Calculated properties

| Crystal | System | Functional | Remark | Result |
|---|---|---|---|---|
| hydroxylated hexagonal La2O3(0001) with a surface OH concentration of 10.0 × 10¹⁴ cm⁻² | reaction O-Zr(NMe2)3* + H2O → O-Zr(NMe2)2(OH)* + HNMe2 (co-reactant's ligand exchange; following O-H* + Zr(NMe2)4 → O-Zr(NMe2)3* + HNMe2; the grafted Zr is bonded to one O and two OH of the surface), slab model with a 1.20 nm² lateral cell | r2SCAN+rVV10 | the saddle covers only a later part of the step | transition-state interatomic distance of the H–N bond made in the reaction 1.02 Å; transition-state interatomic distance of the Zr–O bond made in the reaction 2.71 Å; d(O–H) at the TS (bond cleaved) 2.02 Å; d(Zr–N) at the TS (bond cleaved) 2.65 Å; lower bound on the imaginary vibrational wavenumber of the transition state 31 cm-1 |
| Si(100)-(2×1) fully terminated by H–Si–Si–OH dimers, all oriented the same way along the row | reaction O-H* + O-Sn(NMe2)3* → (O)2Sn(NMe2)2* + HNMe2 (later ligand exchange; following O-H* + Sn(NMe2)4 → O-Sn(NMe2)3* + HNMe2; the grafted Sn is bonded to one O of the surface), simulation box cross-sectional area: 1.18 nm2 | r2SCAN+rVV10 | - | TS bond length of the new H-N bond 1.12 Å; TS bond length of the new Sn-O bond 3.09 Å; TS bond length of the scissile O-H bond 1.41 Å; TS bond length of the scissile Sn-N bond 2.14 Å |
| hydroxylated α-Al2O3(0001) surface bearing 5.1 terminal and 5.1 bridging OH per nm² | reaction O-H* + SiH3(NiPr2) → O-SiH3* + HNiPr2 (first ligand exchange), slab model with a 1.37 nm² lateral cell | r2SCAN+rVV10 | - | transition-state interatomic distance of the H–N bond made in the reaction 1.32 Å; transition-state interatomic distance of the Si–O bond made in the reaction 2.04 Å; d(O–H) at the TS (bond cleaved) 1.17 Å; d(Si–N) at the TS (bond cleaved) 1.84 Å; lower bound on the imaginary vibrational wavenumber of the transition state 1001 cm-1 |
| monoclinic ZrO2(-111) with a hydroxylated surface: terminal OH 2.3 nm⁻², bridging OH 2.3 nm⁻², H2O 2.3 nm⁻² | reaction O-H* + Zr(NMe2)4 → O-Zr(NMe2)3* + HNMe2 (first ligand exchange), slab model with a 1.33 nm² lateral cell | r2SCAN+rVV10 | other bonds change too | transition-state interatomic distance of the H–N bond made in the reaction 1.41 Å; transition-state interatomic distance of the Zr–O bond made in the reaction 2.24 Å; d(O–H) at the TS (bond cleaved) 1.11 Å; d(Zr–N) at the TS (bond cleaved) 2.17 Å; lower bound on the imaginary vibrational wavenumber of the transition state 76 cm-1 |
| hydroxylated wurtzite ZnO(10-10), with 3.0 terminal OH, 3.0 bridging OH and 3.0 H2O per nm² | reaction O-H* + ZrCp(NMe2)3 → O-Zr(C5H5)(NMe2)2* + HNMe2 (first ligand exchange), 1.34 nm² cell | r2SCAN+rVV10 | the saddle covers only a later part of the step; the saddle may be that of another motion | transition-state interatomic distance of the H–N bond made in the reaction 1.02 Å; transition-state interatomic distance of the Zr–O bond made in the reaction 3.47 Å; d(O–H) at the TS (bond cleaved) 2.02 Å; d(Zr–N) at the TS (bond cleaved) 2.36 Å; lower bound on the imaginary vibrational wavenumber of the transition state 44 cm-1 |